Computed values

We ran GGA-PBE on AuIn2 (C1) at In richness 1 and found that its Φ_avg is 3.95 eV, its work-function spread across facets is 8 meV and its mean surface stress is 0.322 N/m.

We ran GGA-PBE on RuAl (B2) at Al richness 0.8 and found that its Φ_avg is 3.23 eV and its mean surface stress is -1.87 N/m.

When Cu3Au in the L1_2 structure at gold richness 1 is calculated with PBE (five facets), the Φ_avg is 4.95 eV, the work-function spread across facets is 77 meV and the mean surface stress is -1.82 N/m.

When the TiN (B1) system at a degree of N richness of 0.4 is calculated with GGA-PBE, the Φ_avg is 2.89 eV, the work-function spread across facets is 0 meV and the mean surface stress is 3.98 N/m.